InGaZnO₄ in the amorphous phase, O atom (bonded to 1 Ga and 2 Zn; 2.98 Å from the defect) at an O vacancy holding one H (charge -1; as H on metal; the missing O was bonded to 2 In, 1 Ga and 1 Zn; nearest metals Zn at 1.6 Å, Ga at 2.2 Å, In at 2.4 Å, Ga at 3.1 Å and In at 3.3 Å) by r²SCAN (remark: not checked against measurements; a learned potential made the glass; metals trap two of the electrons, and in HSE06 such forms are almost never as stable as charge +1; without the cell's charged background, about 0.2 eV higher per unit of positive charge; with the core hole its sign may differ) → initial-state O 1s core-level binding energy shift relative to the O average in the defect-free film -0.46 eV, change in the atom's initial-state O 1s binding energy on introducing the defect -0.17 eV
amorphous In-Ga-Zn-O (In:Ga:Zn = 4:2:3), O atom (bonded to 3 In; 2.45 Å from the defect) at an O vacancy holding two H (charge 0; as two H on metals; the missing O was bonded to 2 In and 2 Ga; nearest metals Ga at 1.7 Å, Ga at 2.2 Å, In at 2.4 Å, In at 2.4 Å and Zn at 3.6 Å) by r²SCAN (remark: not checked against measurements; a learned potential made the glass; with the core hole its sign may differ) → initial-state O 1s core-level binding energy shift relative to the O average in the defect-free film 0.01 eV, change in the atom's initial-state O 1s binding energy on introducing the defect 0.09 eV
amorphous In-Ga-Zn-O (In:Ga:Zn = 1:1:4), O atom (bonded to 1 In, 1 Ga and 1 Zn; 1.85 Å from the defect) at interstitial H (charge -1; as a hydroxyl; nearest metals Ga at 2.5 Å, Zn at 2.6 Å, Zn at 2.6 Å, In at 2.6 Å and Zn at 2.7 Å) by r²SCAN (remark: not checked against measurements; a learned potential made the glass; it may ionize in a larger cell; metals trap two of the electrons, and in HSE06 such forms are almost never as stable as charge +1; without the cell's charged background, about 0.2 eV higher per unit of positive charge; with the core hole its sign may differ) → initial-state O 1s core-level binding energy shift relative to the O average in the defect-free film 0.23 eV, change in the atom's initial-state O 1s binding energy on introducing the defect 0.26 eV
amorphous In-Ga oxide (In:Ga = 3:1), O atom (bonded to 3 In; to 4 In without the defect; 1.80 Å from the defect) at interstitial H (charge +1; as a hydroxyl; nearest metals In at 2.7 Å, In at 2.8 Å, In at 2.8 Å, In at 3.0 Å and In at 3.0 Å) by r²SCAN (remark: not checked against measurements; a learned potential made the glass; includes a lasting rearrangement of the glass; without the cell's charged background, about 0.2 eV higher per unit of positive charge; with the core hole its sign may differ) → initial-state O 1s core-level binding energy shift relative to the O average in the defect-free film -0.17 eV, change in the atom's initial-state O 1s binding energy on introducing the defect -0.21 eV
amorphous In-Ga-Zn-O (In:Ga:Zn = 3:1:2), O atom (bonded to 2 In and 2 Zn; 2.70 Å from the defect) at interstitial H (charge -1; as H on metal; nearest metals In at 1.7 Å, Zn at 2.4 Å, Zn at 2.4 Å, Zn at 2.5 Å and In at 2.8 Å) by r²SCAN (remark: not checked against measurements; a learned potential made the glass; usually not the lowest form at this charge; without the cell's charged background, about 0.2 eV higher per unit of positive charge; with the core hole its sign may differ) → initial-state O 1s core-level binding energy shift relative to the O average in the defect-free film -0.18 eV, change in the atom's initial-state O 1s binding energy on introducing the defect -0.09 eV
amorphous In-Ga-O with In:Ga = 1:1, O atom (bonded to 3 Ga; 3.89 Å from the defect) at an O vacancy holding two H (charge +2; as one H on metal and a hydroxyl; the missing O was bonded to 1 In and 2 Ga; nearest metals In at 2.0 Å, Ga at 2.2 Å, Ga at 2.2 Å, Ga at 3.2 Å and In at 3.3 Å) by r²SCAN (remark: not checked against measurements; a learned potential made the glass; the structure isn't a minimum in HSE06; without the cell's charged background, about 0.2 eV higher per unit of positive charge; with the core hole its sign may differ) → initial-state O 1s core-level binding energy shift relative to the O average in the defect-free film 0.31 eV, change in the atom's initial-state O 1s binding energy on introducing the defect 0.23 eV
amorphous In-Ga-Zn-O (In:Ga:Zn = 1:3:6), O atom (bonded to 1 In, 1 Ga and 2 Zn; 2.59 Å from the defect) at interstitial H (charge +1; as a hydroxyl; nearest metals Zn at 2.5 Å, Zn at 2.5 Å, Zn at 2.5 Å, In at 2.6 Å and Zn at 3.1 Å) by r²SCAN (remark: not checked against measurements; a learned potential made the glass; without the cell's charged background, about 0.2 eV higher per unit of positive charge; with the core hole its sign may differ) → initial-state O 1s core-level binding energy shift relative to the O average in the defect-free film -0.05 eV, change in the atom's initial-state O 1s binding energy on introducing the defect 0.14 eV
amorphous In-Zn oxide (In:Zn = 1:2), O atom (bonded to 3 In and 1 Zn; 2.71 Å from the defect) at an O vacancy holding one H (charge +1; as H on metal; the missing O was bonded to 4 In; nearest metals In at 1.9 Å, In at 2.2 Å, In at 2.5 Å, Zn at 2.9 Å and In at 2.9 Å) by r²SCAN (remark: not checked against measurements; a learned potential made the glass; without the cell's charged background, about 0.2 eV higher per unit of positive charge; with the core hole its sign may differ) → initial-state O 1s core-level binding energy shift relative to the O average in the defect-free film 0.14 eV, change in the atom's initial-state O 1s binding energy on introducing the defect -0.06 eV